Simulation summary

USn2Se4 (Pbam)
functional: r2SCAN+rVV10
electron DOS effective mass: 1.5 m_e
effective density of states for electrons at T = 300 K: 4.4e+19 cm^-3
CB1–CB2 separation within the CBM spin channel: 0.10 eV
spin splitting between the conduction band edges: 0.48 eV
hole mass: 2.2 m_e
hole density-of-states effective mass: 4.4 m_e

La2NiSnO6 (P21/c)
functional: r2SCAN+U
electron DOS effective mass: 3.0 m_e
effective density of states for electrons at T = 300 K: 1.3e+20 cm^-3
CB1–CB2 separation within the CBM spin channel: 0.13 eV
hole mass: 1.4 m_e
hole density-of-states effective mass: 2.7 m_e
effective density of states at the valence band edge at 300 K: 1.1e+20 cm^-3

C10H20O2 (P21)
functional: r2SCAN+rVV10
electron DOS effective mass: 2.7 m_e
effective density of states for electrons at T = 300 K: 1.1e+20 cm^-3
splitting between the lowest and second-lowest conduction bands: 0.21 eV
hole mass: 28 m_e
hole density-of-states effective mass: 19 m_e
effective density of states at the valence band edge at 300 K: 2.2e+21 cm^-3

Ca3WO5Cl2 (Pnma)
functional: r2SCAN
electron DOS effective mass: 5.0 m_e
effective density of states for electrons at T = 300 K: 2.8e+20 cm^-3
splitting between the lowest and second-lowest conduction bands: 0.00 eV
hole mass: 2.3 m_e
hole density-of-states effective mass: 4.9 m_e
effective density of states at the valence band edge at 300 K: 2.8e+20 cm^-3

CmHTe (P-6m2)
functional: r2SCAN
electron DOS effective mass: 0.54 m_e
effective density of states for electrons at T = 300 K: 9.8e+18 cm^-3
CB1–CB2 separation within the CBM spin channel: 0.21 eV
hole mass: 0.39 m_e
hole density-of-states effective mass: 0.48 m_e
effective density of states at the valence band edge at 300 K: 8.4e+18 cm^-3

Zn3Fe2(SeO3)6 (P21/c)
functional: r2SCAN+U
electron DOS effective mass: 24 m_e
effective density of states for electrons at T = 300 K: 3e+21 cm^-3
CB1–CB2 separation within the CBM spin channel: 0.00 eV
hole mass: 5.1 m_e
hole density-of-states effective mass: 5.0 m_e
effective density of states at the valence band edge at 300 K: 2.8e+20 cm^-3

Na2MnCr2O6 (C2/m)
functional: r2SCAN+U
electron DOS effective mass: 4.4 m_e
effective density of states for electrons at T = 300 K: 2.3e+20 cm^-3
CB1–CB2 separation within the CBM spin channel: 0.13 eV
spin splitting between the conduction band edges: 0.86 eV
hole mass: 5.6 m_e
hole density-of-states effective mass: 7.6 m_e

Rb2SiBr6 (Fm-3m)
functional: r2SCAN+rVV10
electron DOS effective mass: 0.40 m_e
effective density of states for electrons at T = 300 K: 6.4e+18 cm^-3
splitting between the lowest and second-lowest conduction bands: 3.59 eV
hole mass: 1.5 m_e
hole density-of-states effective mass: 5.6 m_e
effective density of states at the valence band edge at 300 K: 3.4e+20 cm^-3

Mn(N2H5)2(SO4)2 (P-1)
functional: r2SCAN+U+rVV10
electron DOS effective mass: 0.89 m_e
effective density of states for electrons at T = 300 K: 2.1e+19 cm^-3
CB1–CB2 separation within the CBM spin channel: 0.24 eV
hole mass: 13 m_e
hole density-of-states effective mass: 7.8 m_e
effective density of states at the valence band edge at 300 K: 5.4e+20 cm^-3

SbHCl6 (P-1)
functional: r2SCAN+rVV10
electron DOS effective mass: 4.4 m_e
effective density of states for electrons at T = 300 K: 2.3e+20 cm^-3
splitting between the lowest and second-lowest conduction bands: 2.80 eV
hole mass: 7.3 m_e
hole density-of-states effective mass: 14 m_e
effective density of states at the valence band edge at 300 K: 1.3e+21 cm^-3

Sr2ErGaS5 (Cmc21)
functional: r2SCAN
electron DOS effective mass: 0.49 m_e
effective density of states for electrons at T = 300 K: 8.7e+18 cm^-3
splitting between the lowest and second-lowest conduction bands: 0.25 eV
hole mass: 1.2 m_e
hole density-of-states effective mass: 1.5 m_e
effective density of states at the valence band edge at 300 K: 4.6e+19 cm^-3

Ca2YBiO6 (R3)
functional: r2SCAN
electron DOS effective mass: 0.75 m_e
effective density of states for electrons at T = 300 K: 1.6e+19 cm^-3
splitting between the lowest and second-lowest conduction bands: 3.49 eV
hole mass: 7.4 m_e
hole density-of-states effective mass: 15 m_e
effective density of states at the valence band edge at 300 K: 1.4e+21 cm^-3

BaSnGeO5 (C2/c)
functional: r2SCAN
electron DOS effective mass: 0.35 m_e
effective density of states for electrons at T = 300 K: 5.3e+18 cm^-3
splitting between the lowest and second-lowest conduction bands: 2.46 eV
hole mass: 3.2 m_e
hole density-of-states effective mass: 6.9 m_e
effective density of states at the valence band edge at 300 K: 4.5e+20 cm^-3

NaPaAs2 (R-3m)
functional: r2SCAN+rVV10
electron DOS effective mass: 13 m_e
effective density of states for electrons at T = 300 K: 1.2e+21 cm^-3
splitting between the lowest and second-lowest conduction bands: 0.06 eV
hole mass: 1.1 m_e
hole density-of-states effective mass: 8.9 m_e
effective density of states at the valence band edge at 300 K: 6.7e+20 cm^-3

Ba2BiAlS5 (Cmc21)
functional: r2SCAN+rVV10
electron DOS effective mass: 2.1 m_e
effective density of states for electrons at T = 300 K: 7.7e+19 cm^-3
splitting between the lowest and second-lowest conduction bands: 0.00 eV
hole mass: 1.5 m_e
hole density-of-states effective mass: 2.5 m_e
effective density of states at the valence band edge at 300 K: 1e+20 cm^-3

RbCrP2Se4S3 (C2)
functional: r2SCAN+rVV10
electron DOS effective mass: 6.1 m_e
effective density of states for electrons at T = 300 K: 3.8e+20 cm^-3
CB1–CB2 separation within the CBM spin channel: 0.03 eV
hole mass: 5.9 m_e
hole density-of-states effective mass: 6.1 m_e
effective density of states at the valence band edge at 300 K: 3.8e+20 cm^-3

SrEuAg2Te2F2 (P4mm)
functional: r2SCAN
electron DOS effective mass: 0.16 m_e
effective density of states for electrons at T = 300 K: 1.6e+18 cm^-3
CB1–CB2 separation within the CBM spin channel: 1.05 eV
spin splitting between the conduction band edges: 0.14 eV
hole density-of-states effective mass: 28 m_e
effective density of states at the valence band edge at 300 K: 3.7e+21 cm^-3

BaCaIn2Cl6 (R3)
functional: r2SCAN+rVV10
electron DOS effective mass: 3.0 m_e
effective density of states for electrons at T = 300 K: 1.3e+20 cm^-3
splitting between the lowest and second-lowest conduction bands: 0.29 eV
hole mass: 2.5 m_e
hole density-of-states effective mass: 2.6 m_e
effective density of states at the valence band edge at 300 K: 1e+20 cm^-3

K7SrGd2B15O30 (R32)
functional: r2SCAN
electron DOS effective mass: 0.58 m_e
effective density of states for electrons at T = 300 K: 1.1e+19 cm^-3
CB1–CB2 separation within the CBM spin channel: 0.47 eV
spin splitting between the conduction band edges: 0.01 eV
hole mass: 3.6 m_e
hole density-of-states effective mass: 6.8 m_e

RbNaTiS3 (Cmcm)
functional: r2SCAN+rVV10
electron DOS effective mass: 1.4 m_e
effective density of states for electrons at T = 300 K: 4.2e+19 cm^-3
splitting between the lowest and second-lowest conduction bands: 0.70 eV
hole mass: 1.2 m_e
hole density-of-states effective mass: 3.0 m_e
effective density of states at the valence band edge at 300 K: 1.3e+20 cm^-3

Ca11Mn2N10 (Cm)
functional: r2SCAN
electron DOS effective mass: 2.7 m_e
effective density of states for electrons at T = 300 K: 1.1e+20 cm^-3
CB1–CB2 separation within the CBM spin channel: 0.08 eV
spin splitting between the conduction band edges: 0.59 eV
hole mass: 5.2 m_e
hole density-of-states effective mass: 2.8 m_e

Cs2ThPu3O12 (C2/m)
functional: r2SCAN
electron DOS effective mass: 3.1 m_e
effective density of states for electrons at T = 300 K: 1.4e+20 cm^-3
CB1–CB2 separation within the CBM spin channel: 0.12 eV
spin splitting between the conduction band edges: 0.58 eV
hole mass: 18 m_e
hole density-of-states effective mass: 9.3 m_e

RbNaSnF6 (P-31c)
functional: r2SCAN
electron DOS effective mass: 0.73 m_e
effective density of states for electrons at T = 300 K: 1.6e+19 cm^-3
splitting between the lowest and second-lowest conduction bands: 0.51 eV
hole density-of-states effective mass: 40 m_e
effective density of states at the valence band edge at 300 K: 6.4e+21 cm^-3
VB1–VB2 splitting: 0.00 eV

NaYCr2O8 (I-4m2)
functional: r2SCAN
electron DOS effective mass: 1.2 m_e
effective density of states for electrons at T = 300 K: 3.4e+19 cm^-3
splitting between the lowest and second-lowest conduction bands: 0.39 eV
hole mass: 5.0 m_e
hole density-of-states effective mass: 6.3 m_e
effective density of states at the valence band edge at 300 K: 3.9e+20 cm^-3

K2CuCl3 (Pnma)
functional: r2SCAN+rVV10
electron DOS effective mass: 0.44 m_e
effective density of states for electrons at T = 300 K: 7.3e+18 cm^-3
splitting between the lowest and second-lowest conduction bands: 0.68 eV
hole mass: 5.4 m_e
hole density-of-states effective mass: 15 m_e
effective density of states at the valence band edge at 300 K: 1.4e+21 cm^-3

ordered In0.5Ga0.5I (R-3m)
functional: r2SCAN+rVV10
electron DOS effective mass: 0.58 m_e
effective density of states for electrons at T = 300 K: 1.1e+19 cm^-3
splitting between the lowest and second-lowest conduction bands: 1.05 eV
hole mass: 0.26 m_e
hole density-of-states effective mass: 0.32 m_e
effective density of states at the valence band edge at 300 K: 4.5e+18 cm^-3

PaGeO4Br (C2/m)
functional: r2SCAN
electron DOS effective mass: 30 m_e
effective density of states for electrons at T = 300 K: 4.1e+21 cm^-3
splitting between the lowest and second-lowest conduction bands: 0.00 eV
hole mass: 1.1 m_e
hole density-of-states effective mass: 8.7 m_e
effective density of states at the valence band edge at 300 K: 6.4e+20 cm^-3

Cs2TlGaCl6 (Fm-3m)
functional: r2SCAN+rVV10
electron DOS effective mass: 0.97 m_e
effective density of states for electrons at T = 300 K: 2.4e+19 cm^-3
splitting between the lowest and second-lowest conduction bands: 2.78 eV
hole mass: 0.76 m_e
hole density-of-states effective mass: 2.6 m_e
effective density of states at the valence band edge at 300 K: 1.1e+20 cm^-3

Na3Y3IrO8 (R-3m)
functional: r2SCAN
electron DOS effective mass: 9.9 m_e
effective density of states for electrons at T = 300 K: 7.8e+20 cm^-3
CB1–CB2 separation within the CBM spin channel: 1.83 eV
hole mass: 4.6 m_e
hole density-of-states effective mass: 7.7 m_e
effective density of states at the valence band edge at 300 K: 5.4e+20 cm^-3

Ba2AlSbS5 (Pnma)
functional: r2SCAN+rVV10
electron DOS effective mass: 1.3 m_e
effective density of states for electrons at T = 300 K: 3.6e+19 cm^-3
splitting between the lowest and second-lowest conduction bands: 0.04 eV
hole mass: 1.9 m_e
hole density-of-states effective mass: 3.9 m_e
effective density of states at the valence band edge at 300 K: 1.9e+20 cm^-3

HfNiPb (F-43m)
functional: r2SCAN
electron DOS effective mass: 1.6 m_e
effective density of states for electrons at T = 300 K: 5.3e+19 cm^-3
splitting between the lowest and second-lowest conduction bands: 1.79 eV
hole mass: 0.62 m_e
hole density-of-states effective mass: 2.0 m_e
effective density of states at the valence band edge at 300 K: 7.2e+19 cm^-3

MgMn3O7 (R-3)
functional: r2SCAN+U
electron DOS effective mass: 3.4 m_e
effective density of states for electrons at T = 300 K: 1.6e+20 cm^-3
CB1–CB2 separation within the CBM spin channel: 0.03 eV
spin splitting between the conduction band edges: 0.50 eV
hole mass: 5.9 m_e
hole density-of-states effective mass: 6.1 m_e